Computed values

- CoC<sub>6</sub>N<sub>6</sub>H<sub>3</sub> [P-31m]: HSE06 (remark: doubtful) mean electron mass 2.70 electron masses
- Rb<sub>2</sub>TeBr<sub>2</sub>Cl<sub>2</sub>I<sub>2</sub> [C2/m], -1.5% [010] uniaxial strain: r2SCAN (remark: doubtful) mean electron mass 0.54 electron masses
- C<sub>46</sub>H<sub>26</sub>Br<sub>6</sub>N<sub>8</sub>O<sub>12</sub> [P-1], pressurized to 1 GPa: rVV10 (remark: doubtful) mean electron mass 5.39 electron masses
- CdAl<sub>2</sub>O<sub>4</sub> [Imma], biaxial ε<sub>∥</sub> = +3%, (001) plane: PBEsol mean electron mass 0.28 electron masses